Calculated properties

Task: estimate the HSE03 result for Al substituting for Pt in L12 CrPt3 (Pm-3m) (1 in 24).
Answer: density of states within about 0.4 eV of the Fermi level 0.631 states/eV per atom, spin polarisation near the Fermi level 32.94 % and largest spin moment on one atom 3.447 μB

Q: What does r²SCAN give for a neutral carbon interstitial in Hf₄ZrCN₄ (I4mm, tetragonal) (50-atom cell)?
A: The density of states within about 0.4 eV of the Fermi level is 0.250 states/eV per atom.

Task: estimate the r²SCAN result for Nb₂RuAl₃ (P6₃/mmc, hexagonal) (remark: doubtful: the average over energy may be far from the value at the Fermi level itself, and can even change the other way).
Answer: density of states within about 0.4 eV of the Fermi level 0.625 states/eV per atom

Q: What does rVV10 give for a selenium substitutional on sulfur (site 1 of 4) in WVS₄ (P-3m1, trigonal) (1 in 24)?
A: The density of states within about 0.4 eV of the Fermi level is 0.242 states/eV per atom, the spin polarisation near the Fermi level is -33.63 %, the net spin moment of the cell is 5.186 μB and the largest spin moment on one atom is 0.791 μB.

Q: What does r²SCAN give for Ba2V2Ni2AsP3 (C2)?
A: The density of states within about 0.4 eV of the Fermi level is 0.444 states/eV per atom, the spin polarisation near the Fermi level is 42.72 %, the largest spin moment on one atom is 1.405 μB and the energy of mixing from BaVNiP2 and BaVNiAs2 in the I-4m2 structure is 1.878 meV/atom.

Q: What does AM05 give for a gallium substitutional on tin in PdAu₂Sn₃ (R-3c, rhombohedral) (16.7% Ga)?
A: The density of states within about 0.4 eV of the Fermi level is 0.366 states/eV per atom.

Task: estimate the MS0 result for GeSi7 (R-3m).
Answer: density of states within about 0.4 eV of the Fermi level 0.445 states/eV per atom

Task: estimate the LAK result for Nb₅V₃C₃N₅ (P3m1, trigonal).
Answer: density of states within about 0.4 eV of the Fermi level 0.516 states/eV per atom